[r2SCAN meta-GGA] Ce3AlC (Pm-3m): bare intraband plasma frequency ħω_p = 2.20 eV, energy of the lowest plasmon mode = 8.25 eV, −ε′/ε″ (633 nm) = 0.07, solar energy absorption of an opaque layer = 46 %, daylight transmission at 10 nm thickness = 30 %, average interband ε₂ between 800 and 2500 nm = 36
[r2SCAN+U] CaMnF5 (P21/c, no. 14): m_e* = 13.00 m₀